Computed values

At the r2SCAN+U level, rhombohedral ScWF6 [R-3] shows a specific heat at constant volume at 298 K of 0.489 J/g·K. At the r²SCAN level, trigonal Mg2SiO4 [P-3m1] (at 300 kelvin) shows a median phonon group velocity (heat-carrying modes, κ_max direction) of 4.0 km/s and a median heat-carrier lifetime in the most thermally conductive direction of 3.9 ps. At the r2SCAN+rVV10 and r2SCAN level, orthorhombic Ba3AlAs3 [Cmce] shows a frequency of the most intense IR-active phonon of 303 1/cm, an I_IR of the strongest band of 400 km/mol, a sum of infrared (IR) band intensities of 2209 km/mol and a maximum polar LO phonon wavenumber of 344 1/cm. According to HSE06 + SOC, monoclinic RhAs2 [P21/c] has an undoped conductivity σ divided by scattering time τ at 600 K of 0.019 ×10¹⁸ per Ω m s and an undoped conductivity σ divided by scattering time τ at 900 K of 0.38 ×10¹⁸ per Ω m s. At the r2SCAN + SOC level, Pb(SeO3)2 [P21/c] shows a thermoelectric power of the undoped crystal at 900 K with density-of-states scattering of -1017 uV/K. According to HSE06, 2H-AgCoO2 [P63/mmc] has an ε_inf of 7.15, an index of refraction (n) of 2.67, a birefringence of 0.205, an electronic zero-frequency reflectivity R(0) of 0.207 and an electronic polarisability of 7.00 Å³ per formula unit. According to r2SCAN+U, O3-NaCrO2 (at 600 kelvin) has a frequency below which phonons contribute 50% of κ_L of 159 1/cm and a frequency below which phonons contribute 90% of κ_L of 322 1/cm. At the r2SCAN+U level, monoclinic Cr2(PO4)I [P21/c] (at 300 kelvin) shows an a-axis lattice thermal conductivity of a single 100 nm grain of 2.1 W/(m·K), a κ_L ∥ b (within one 100 nm grain) of 1.7 W/(m·K) and a κ_L along c in a single 100 nm grain of 2.3 W/(m·K). According to r²SCAN, rhombohedral SnNb2O6 [R3m] has an ω_max of 941 1/cm, a frequency of the uppermost LO branch as q → 0 of 936 1/cm, a mean vibrational frequency of 342 1/cm, a Debye temperature from the first moment of the phonon density of states of 657 K, a largest phonon band gap of 88 1/cm and a vibrational zero-point energy of 63.7 meV atom⁻¹. According to r2SCAN+U, monoclinic NaFe(SeO4)2 [C2/m] has an E above hull of 0.0 meV atom⁻¹ and a calculated density of 3.78 g/cm3. At the r²SCAN level, orthorhombic ordered Ba0.5Sr1.5Sn [Pmc21] (at 300 kelvin) shows a lattice thermal conductivity κ_L of 0.84 W/(m·K), an isotopically pure lattice thermal conductivity of 0.85 W/(m·K), a phonon thermal conductivity for a grain size of 100 nm of 0.69 W/(m·K), a thermal diffusivity due to phonons of 0.82 mm²/s, a C_V of 1.02 MJ/(m³ K) and a heat-capacity-weighted anharmonic phonon linewidth as a percentage of frequency of 2.0. According to r²SCAN, čejkaite (Na4UO2(CO3)3) [Cc] (remark: without LO-TO splitting) has a maximum zone-center phonon frequency (no LO-TO splitting) of 1648 1/cm. At the r2SCAN+U level, tetragonal CoAsO4 [I41md] (remark: signs depend on the cell's orientation) shows an e15 of -0.38 C m⁻², an e31 of 0.03 C m⁻² and an e33 of -0.06 C m⁻². At the r²SCAN level, LaNiSi [I41md] shows a maximum phonon energy of 38 meV. According to r2SCAN + SOC, hole carriers in orthorhombic LaAuO3 [Pbcm] has a thermopower S with 1e+18 carriers/cm³ at 900 K of 795 uV/K, a thermopower S with 1e+19 carriers/cm³ at 900 K of 596 uV/K, a thermopower S with 1e+20 carriers/cm³ at 900 K of 398 uV/K and a thermopower S with 1e+21 carriers/cm³ at 900 K of 197 uV/K. According to r2SCAN + SOC, hole carriers in orthorhombic LiSr2Si3 [Fddd] (remark: The undoped crystal's own electrons and holes change the coefficient by 10 μV/K or more up to 10²⁰ per cm³ at 300 K, up to 10²⁰ at 600 K and up to 10²¹ at 900 K, and the second set's often at heavier doping and lower temperature too. Those values, of which some even have their sign reversed, hang on the gap, and on giving electrons and holes the same relaxation time. r2SCAN usually makes a gap too narrow. HSE06 gives these bands no gap) has a thermopower S with 1e+18 carriers/cm³ at 900 K of -46 uV/K, a thermopower S with 1e+19 carriers/cm³ at 900 K of -43 uV/K, a thermopower S with 1e+20 carriers/cm³ at 900 K of -20 uV/K and a thermopower S with 1e+21 carriers/cm³ at 900 K of 60 uV/K. According to r²SCAN, monoclinic CuRuTeO6 [C2/c] (at 300 kelvin) has a frequency at 50% cumulative lattice thermal conductivity for 100 nm grains of 76 1/cm and a frequency at 90% cumulative lattice thermal conductivity for 100 nm grains of 249 1/cm. According to r²SCAN, monoclinic LiDyP4O12 [C2/c] has an rms atomic displacement of lithium per Cartesian direction at 0 K of 0.083 Å, an rms atomic displacement of dysprosium per Cartesian direction at 0 K of 0.032 Å, an rms atomic displacement of phosphorus per Cartesian direction at 0 K of 0.041 Å and an rms atomic displacement of oxygen per Cartesian direction at 0 K of 0.059 Å. At the r²SCAN level, triclinic Pb3P4O13 [P-1] (at 300 kelvin) shows a frequency below which phonons contribute 50% of κ_L of 30 1/cm and a frequency below which phonons contribute 90% of κ_L of 415 1/cm. According to r2SCAN + SOC, holes in RbCaH3 [Pm-3m] has a thermopower S with 1e+18 carriers/cm³ at 300 K of 761 uV/K, a thermopower S with 1e+19 carriers/cm³ at 300 K of 563 uV/K, a thermopower S with 1e+20 carriers/cm³ at 300 K of 366 uV/K and a thermopower S with 1e+21 carriers/cm³ at 300 K of 179 uV/K. At the r2SCAN+U level, monoclinic ordered Rb0.5Na3.5CoO3 [C2/m] (at 300 kelvin) shows a phononic part of the thermal conductivity for heat flow along the crystallographic a axis of 1.3 W/(m·K), a lattice thermal conductivity κ_l in the b direction of 1.6 W/(m·K) and a lattice thermal conductivity along [001] of 1.4 W/(m·K). According to r2SCAN + SOC, n-type conduction in high-temperature clinoenstatite (MgSiO3) [C2/c] has a thermopower S with 1e+18 carriers/cm³ at 300 K of -389 uV/K, a thermopower S with 1e+19 carriers/cm³ at 300 K of -200 uV/K and a thermopower S with 1e+20 carriers/cm³ at 300 K of -61 uV/K. At the r²SCAN level, tetragonal Sc11Ge10 [I4/mmm] (at 300 kelvin) (remark: metallic, and in good metals electrons carry most of the heat; the lattice part leaves out scattering by electrons, so may be too high) shows a lattice thermal conductivity κ_L of 2.1 W/(m·K), an isotopically pure lattice thermal conductivity of 2.1 W/(m·K), a phonon thermal conductivity for a grain size of 100 nm of 1.6 W/(m·K), a thermal diffusivity due to phonons of 1.0 mm²/s, a C_V of 2.02 MJ/(m³ K) and a heat-capacity-weighted anharmonic phonon linewidth as a percentage of frequency of 1.3. At the r2SCAN+U level, rhombohedral NiGeO3 [R-3] (at 300 kelvin) shows a frequency at 50% cumulative lattice thermal conductivity for 100 nm grains of 120 1/cm and a frequency at 90% cumulative lattice thermal conductivity for 100 nm grains of 251 1/cm. At the r2SCAN + SOC level, n-type conduction in tetragonal TlIO4 [I41/a] shows a thermopower S with 1e+18 carriers/cm³ at 900 K of -721 uV/K, a thermopower S with 1e+19 carriers/cm³ at 900 K of -523 uV/K, a thermopower S with 1e+20 carriers/cm³ at 900 K of -326 uV/K and a thermopower S with 1e+21 carriers/cm³ at 900 K of -138 uV/K. At the r²SCAN level, orthorhombic CaGa [Cmcm] shows a temperature coefficient of resistivity at 300 K of 0.34 % per K, a resistivity ρ at T = 77 K of 9.2 μΩ cm, an electrical resistivity ρ at 300 K of a 8 nm wire oriented along the most favourable of the three axes of 32 μΩ cm, a current-weighted MFP at 300 K of 5.0 nm, a Drude relaxation time at 300 K of 6.4 fs and an electronic contribution to the thermal conductivity at 300 K (Wiedemann–Franz law) of 17 W/(m·K). At the PBEsol + SOC level, tetragonal TaNb2Sn [P42/mmc] shows a superconducting energy gap of 2.5 meV, a relative spread of the superconducting gap of 40 %, a London magnetic penetration depth of 94 nm, a coherence length of 8.4 nm, an electronic heat capacity coefficient renormalised by electron-phonon coupling of 27 mJ/(K² mol of formula units) and a spin-summed density of states at the Fermi energy of 1.24 per eV per atom. According to r2SCAN+U, monoclinic Sr6NiRu2O12 [C2/m] has a mean atomic volume of 14 A^3/atom. At the r2SCAN+rVV10 level, AgInGeTe4 [I-4] shows a mean atomic volume of 32 A^3/atom. At the r²SCAN level, orthorhombic Ca3P4 [Fdd2] (at 600 kelvin) shows a phononic part of the thermal conductivity for heat flow along the crystallographic a axis of 1.9 W/(m·K), a lattice thermal conductivity κ_l in the b direction of 1.7 W/(m·K) and a lattice thermal conductivity along [001] of 1.8 W/(m·K). At the r²SCAN level, cubic RhP3 [Im-3] shows an rms atomic displacement of rhodium per Cartesian direction at 0 K of 0.029 Å and an rms atomic displacement of phosphorus per Cartesian direction at 0 K of 0.042 Å. According to r²SCAN, monoclinic Sr2CaAl2P4 [C2/m] has an average phonon frequency of the Sr atoms of 102 1/cm, an average phonon frequency of the Ca atoms of 191 1/cm, an average phonon frequency of the Al atoms of 287 1/cm and an average phonon frequency of the P atoms of 245 1/cm.